Ni monomer at a close-packed step on Al(100) by GGA-PBEsol (remark: the same calculation in r2SCAN+rVV10 missed its lab check on metal adatoms; the adatom is metastable, as it's lower once it enters or rearranges the surface) -> adsorption energy at the step's foot, from the free atom (negative if bound) -5.894 eV
Cr monomer at a close-packed step on Pt(100) by GGA-PBEsol (remark: the same calculation in r2SCAN+rVV10 missed its lab check on metal adatoms) -> adsorption energy at the step's foot, from the free atom (negative if bound) -4.956 eV